Computed values

YPaO4 (space group I41/amd), (110) surface, 7.5 Å film
functional: DFT (PBEsol)
theoretical Eg^dir: 3.088 eV

trigonal ordered Ga0.5Al0.5N (space group P3m1, No. 156)
functional: MACE-MPA-0+D3(BJ) (machine-learned potential)
formation energy: -1.1 eV atom⁻¹

TiTaNbC3 (space group Imm2), neutral Nb-on-Ti antisite, 30-atom cell
functional: DFT (PBEsol)
mean radial displacement of the defect's first coordination shell (positive outward): 0.027 Å
maximum host-atom displacement: 0.031 Å

orthorhombic Ti4HfTa3Si8 (space group Pmm2, No. 25)
functional: DFT (PBE)
remark: doubtful: the cell and its end members may not have kept one structure
Ta3Ti5Si8–Ta3Hf5Si8 mixing energy (Pmm2 endmembers as reference): 5.641 meV/atom

orthorhombic ordered Sn0.75Ge0.25O2 (space group Pmmm, No. 47), F at the O position (F_{O}) (site 1 of 4), 1/16 substitution
functional: DFT (r2SCAN)
a-axis length: 3.160 Å
unit-cell parameter b: 6.747 Å
cell length c: 6.674 Å
average distance from the dopant site to its 3 nearest neighbors: 2.159 Å
volumetric strain based on volume per atom: 3.354 %

trigonal Ge3Si2C (space group P3m1, No. 156), Sb at the Si position (Sb_{Si}) (site 1 of 2), 1/8 substitution
functional: GFN1-xTB (tight binding)
density of electronic states g(E) within roughly 0.4 eV on either side of the Fermi level: 0.192 states/eV per atom

monoclinic ZrO2(001) surface (space group P21/c, No. 14), 10.6-Å-thick slab
functional: DFT (PBE)
average nearest-neighbor distance: 2.015 Å
z_max − z_min of the slab's atomic positions: 10.06 Å
shortest interatomic distance d_min: 1.978 Å

rhombohedral ordered Mg0.75Zn0.25O (space group R-3m, No. 166)
functional: r2SCANh
theoretical largest eigenvalue gap in the neighborhood of the Fermi level: 5.005 eV
theoretical energy gap between occupied and unoccupied states: 5.005 eV

ScAlN2 (space group P4/mmm), (110) surface, 4.3 Å film
functional: DFT (PBEsol)
surface energy γ: 1.2 J/m2

AlZr2NbO8 (space group I-4)
functional: DFT (PBEsol)
V/N: 11 Å^3/atom

triclinic Al2Ga8AsP3Sb6 (space group P1, No. 1)
functional: PET-MAD-S 1.6+D3(BJ) (machine-learned potential)
V/N: 25 Å^3/atom

monoclinic SnHfSO3 (space group Cm, No. 8)
functional: DFT (r2SCAN)
remark: doubtful: the cell and its end members may not have kept one structure
HfSnO4–HfSnS4 mixing energy (P-421m endmembers as reference): 124.5 meV/atom

monoclinic HfSe2(001) surface (space group P21/c, No. 14), 16.2-Å-thick slab
functional: DFT (LDA)
ionization potential (IP): 5.6 eV

orthorhombic PtZrSi (space group Pnma, No. 62), neutral missing Pt atom (v_{Pt}), pure-element reservoirs, 24-atom supercell
functional: DFT (PBE)
defect formation energy: 3.0 eV

stage-2 lithiated graphite (LiC12)
functional: DFT (LDA)
density of electronic states g(E) within roughly 0.4 eV on either side of the Fermi level: 0.129 states/eV per atom

orthorhombic Ta2O5(010) surface (space group Cmmm, No. 65), 13.1-Å-thick slab
functional: DFT (PBEsol)
electron affinity χ: 4.8 eV
measured: Ta2O5 (phase not stated): electron affinity 3.3 eV